| formula | symmetry | method | static relative permittivity εr screening a point charge |
|---|---|---|---|
| rhombohedral NaZnInS3 | R3m, #160 | r2SCAN meta-GGA | 11.5 |
| emplectite BiCuS2 | - | GGA-PBEsol | 26.6 |